1. monoclinic Be(IO₃)₂ [C2/c, #15]: r²SCAN r²SCAN energy gap without spin-orbit interaction 3.96 eV
2. orthorhombic PdAu₂Zn₆ [Immm, #71]: r²SCAN bare plasma frequency ω_pl 7.42 eV, Fermi velocity v_F (rms) 10.5 ×10⁵ m/s, resistivity–mean free path product (ρλ) 9.88 ×10⁻¹⁶ Ω m², lowest plasma frequency ω_p 6.31 eV, ω_p,max 8.41 eV, ρ × λ (best axis) 8.06 ×10⁻¹⁶ Ω m²